formula  symmetry  system  functional  redness a*  yellowness b*  chroma C*  share of sunlight that a flat surface absorbs [%]  transmittance of daylight through a film 10 nm thick [%]  width of the hyperbolic range of photon energy [eV]
Ca₃LaH₈  No. 221  wavelength: 633, thickness: 10  DFT (r2SCAN)  10  -8  12  70  91  0.00